First-principles data

Calculations on CsCl-type RhIn (No. 221) ((001) in-plane biaxial strain of -3%) with DFT-r2SCAN yield a density of 11.05 g/cm³, a mean distance to the nearest neighbour of 2.775 Å, a shortest distance from Rh to its first shell of neighbours of 2.775 Å, a longest distance from Rh to its first shell of neighbours of 2.775 Å and a strain normal to the (001) plane of 5.749 %.
Calculations on Sc2RuPt (P4/mmm) with DFT-PBEsol yield a density of 9.733 g/cm³, a mean distance to the nearest neighbour of 2.760 Å, a lattice constant a of 3.234 Å, a lattice constant c of 6.299 Å and a mean distance from the Pt site to its 8 nearest neighbours of 2.809 Å.
With DFT-r2SCAN, we obtain for KNa2CaH5 (No. 71) a density of 1.401 g/cm³, a mean distance to the nearest neighbour of 2.306 Å, a lattice constant a of 4.245 Å, a lattice constant b of 6.188 Å, a lattice constant c of 11.75 Å and a mean distance from the Ca site to its 6 nearest neighbours of 2.197 Å.
With DFT-r2SCAN, we obtain for RbPbH2 (No. 5) a density of 4.044 g/cm³, a mean distance to the nearest neighbour of 2.137 Å, a lattice constant a of 12.72 Å, a lattice constant b of 5.528 Å, a lattice constant c of 8.946 Å and a β of the conventional cell of 129.7 °.
With DFT-r2SCAN, we obtain for CaFeCoSi2 (I-4m2) a density of 4.680 g/cm³, a mean distance to the nearest neighbour of 2.411 Å, a mean distance from Fe to its 4 nearest neighbours of 2.244 Å and a mean distance from Co to its 4 nearest neighbours of 2.244 Å.
With DFT-r2SCAN, we obtain for La2Ti4Co3Ir (No. 38) a density of 7.634 g/cm³, a mean distance to the nearest neighbour of 2.603 Å, a lattice constant a of 5.971 Å, a lattice constant b of 5.972 Å, a lattice constant c of 10.23 Å and a mean distance from Ir to its 5 nearest neighbours of 2.554 Å.
Calculations on Zr2HfGa5 (No. 107) with DFT-PBEsol yield a density of 8.476 g/cm³, a mean distance to the nearest neighbour of 2.707 Å, a lattice constant a of 6.219 Å, a lattice constant c of 7.189 Å and a mean distance from the Zr site to its 14 nearest neighbours of 3.047 Å.
With rVV10, we obtain for ZnWS4 (No. 15) a density of 4.682 g/cm³, a mean distance to the nearest neighbour of 2.310 Å, a lattice constant a of 7.555 Å, a lattice constant b of 16.52 Å, a lattice constant c of 5.636 Å and a β of the conventional cell of 130.4 °.
In the lab, NbTe2 (monoclinic, distorted octahedral, C2/m) shows a density of 7.37 g/cm³. Calculations on NbTe2 (R3m) with r²SCAN+D3(BJ) yield a density of 7.169 g/cm³, a mean distance to the nearest neighbour of 2.795 Å, a lattice constant a of 3.683 Å, a lattice constant c of 20.59 Å and a mean distance from the Te site to its 3 nearest neighbours of 2.797 Å.
Calculations on ZrHf2S3Se3 (P3m1) with r²SCAN+D3(BJ) yield a density of 6.035 g/cm³, a mean distance to the nearest neighbour of 2.590 Å, a lattice constant a of 3.702 Å, a lattice constant c of 18.11 Å and a mean distance from the Hf site to its 6 nearest neighbours of 2.607 Å.
In the lab, HgI (tetragonal, I4/mmm) shows a density of 7.7 g/cm³. Calculations on dimercury diiodide (No. 67) with rVV10 yield a density of 7.230 g/cm³, a mean distance to the nearest neighbour of 2.992 Å, a lattice constant a of 5.741 Å, a lattice constant b of 6.897 Å, a lattice constant c of 7.598 Å and a mean distance from the Hg site to its 6 nearest neighbours of 3.144 Å.
Calculations on CaMgPd2Si2 (No. 164) with DFT-r2SCAN yield a density of 5.079 g/cm³, a mean distance to the nearest neighbour of 2.629 Å, a lattice constant a of 4.243 Å, a lattice constant c of 6.991 Å and a mean distance from the Si site to its 10 nearest neighbours of 2.818 Å.
With DFT-PBEsol, we obtain for CaZnAl (No. 216) a density of 3.171 g/cm³, a mean distance to the nearest neighbour of 2.824 Å, a lattice constant a of 6.522 Å and a mean distance from the Al site to its 4 nearest neighbours of 2.824 Å.
Calculations on AgCuIn2Se3S (P1) with DFT-r2SCAN yield a density of 5.489 g/cm³, a mean distance to the nearest neighbour of 2.428 Å, a lattice constant a of 5.866 Å, a lattice constant b of 5.885 Å, a lattice constant c of 7.173 Å and a mean distance from Se to its 4 nearest neighbours of 2.580 Å.
Calculations on AlIn2GaO6 (P-6m2) with DFT-r2SCAN yield a density of 6.267 g/cm³, a mean distance to the nearest neighbour of 1.960 Å, a lattice constant a of 3.287 Å, a lattice constant c of 11.96 Å and a mean distance from the Al site to its 5 nearest neighbours of 1.887 Å.
With DFT-r2SCAN, we obtain for ScAu2Sn (I4/mmm) a density of 11.81 g/cm³, a mean distance to the nearest neighbour of 2.943 Å, a lattice constant a of 4.741 Å, a lattice constant c of 6.976 Å and a mean distance from the Au site to its 12 nearest neighbours of 3.079 Å.
With DFT-r2SCAN, we obtain for In3Al2N2Sb3 (No. 160) a density of 5.420 g/cm³, a mean distance to the nearest neighbour of 2.353 Å, a lattice constant a of 4.073 Å, a lattice constant c of 50.65 Å and a mean distance from the Sb site to its 4 nearest neighbours of 2.667 Å.
With r²SCAN+D3(BJ), we obtain for InAlTeS2 (No. 8) a density of 4.204 g/cm³, a mean distance to the nearest neighbour of 2.401 Å, a lattice constant a of 13.16 Å, a lattice constant b of 3.852 Å, a lattice constant c of 10.44 Å and a β of the conventional cell of 95.28 °.
Calculations on bismuth indate (No. 26) with DFT-HSE06 yield a density of 7.974 g/cm³, a mean distance to the nearest neighbour of 2.095 Å, a lattice constant a of 3.751 Å, a lattice constant b of 6.284 Å, a lattice constant c of 6.569 Å and a mean distance from the In site to its 5 nearest neighbours of 2.114 Å.
Calculations on LiHSe (Ama2) with DFT-PBEsol yield a density of 2.725 g/cm³, a mean distance to the nearest neighbour of 1.855 Å, a lattice constant a of 6.378 Å, a lattice constant b of 5.902 Å, a lattice constant c of 5.629 Å and a mean distance from the Li site to its 4 nearest neighbours of 2.590 Å.
Calculations on Sc3Ti3Ru2Al4 (No. 139) with DFT-r2SCAN yield a density of 4.874 g/cm³, a mean distance to the nearest neighbour of 2.757 Å, a lattice constant a of 4.536 Å, a lattice constant c of 19.48 Å, a mean distance from Sc to its 14 nearest neighbours of 2.975 Å and a mean distance from Ti to its 14 nearest neighbours of 2.976 Å.
With DFT-PBEsol, we obtain for K2NaInF6 (No. 87) a density of 3.514 g/cm³, a mean distance to the nearest neighbour of 2.226 Å, a lattice constant a of 5.992 Å, a lattice constant c of 8.686 Å and a mean distance from the K site to its 12 nearest neighbours of 3.036 Å.
Calculations on Mg4Te3Se (Pm-3m) with DFT-r2SCAN yield a density of 4.662 g/cm³, a mean distance to the nearest neighbour of 2.920 Å, a lattice constant a of 5.839 Å, a mean distance from Se to its 6 nearest neighbours of 2.920 Å and a mean distance from Te to its 6 nearest neighbours of 2.920 Å.
Calculations on ZnMoN2 (No. 194) with DFT-r2SCAN yield a density of 8.007 g/cm³, a mean distance to the nearest neighbour of 2.134 Å, a lattice constant a of 2.909 Å, a lattice constant c of 10.72 Å and a mean distance from the Zn site to its 6 nearest neighbours of 2.178 Å.
Calculations on Bi2ScAlO6 (No. 146) with DFT-r2SCAN yield a density of 7.829 g/cm³, a mean distance to the nearest neighbour of 2.012 Å, a lattice constant a of 5.565 Å, a lattice constant c of 13.90 Å, a mean distance from Al to its 6 nearest neighbours of 1.932 Å and a mean distance from Sc to its 6 nearest neighbours of 2.111 Å.
With DFT-r2SCAN, we obtain for CdZrZnSn (No. 47) a density of 8.117 g/cm³, a mean distance to the nearest neighbour of 3.000 Å, a lattice constant a of 4.215 Å, a lattice constant b of 4.272 Å, a lattice constant c of 4.406 Å and a mean distance from the Cd site to its 12 nearest neighbours of 3.039 Å.
Calculations on MnAu2Ga (Fm-3m) (+2.4% uniaxial strain along [110]) with DFT-r2SCAN yield a density of 13.11 g/cm³, a mean distance to the nearest neighbour of 2.774 Å, a shortest distance from Au to its first shell of neighbours of 2.774 Å, a longest distance from Au to its first shell of neighbours of 2.778 Å and a mean transverse strain of -1.116 %.
With DFT-r2SCAN, we obtain for MgYNO (No. 123) a density of 4.691 g/cm³, a mean distance to the nearest neighbour of 2.257 Å, a lattice constant a of 3.351 Å, a lattice constant c of 4.515 Å and a mean distance from the Y site to its 6 nearest neighbours of 2.332 Å.
With DFT-r2SCAN, we obtain for MgY3N (Pm-3m) a density of 4.360 g/cm³, a mean distance to the nearest neighbour of 2.642 Å, a lattice constant a of 4.880 Å and a mean distance from the N site to its 6 nearest neighbours of 2.440 Å.
Calculations on Ca6Mg2N (No. 225) with DFT-r2SCAN yield a density of 1.823 g/cm³, a mean distance to the nearest neighbour of 2.709 Å, a lattice constant a of 10.34 Å and a mean distance from the N site to its 6 nearest neighbours of 2.438 Å.
Calculations on Ti5Rh4Al (No. 123) with DFT-r2SCAN yield a density of 7.514 g/cm³, a mean distance to the nearest neighbour of 2.676 Å, a lattice constant a of 3.192 Å, a lattice constant c of 14.70 Å and a mean distance from the Rh site to its 8 nearest neighbours of 2.683 Å.
Calculations on Zr3Ti3Mn2CoPd3 (No. 35) with DFT-r2SCAN yield a density of 8.013 g/cm³, a mean distance to the nearest neighbour of 2.611 Å, a lattice constant a of 4.250 Å, a lattice constant b of 12.73 Å, a lattice constant c of 6.932 Å and a mean distance from Co to its 4 nearest neighbours of 2.502 Å.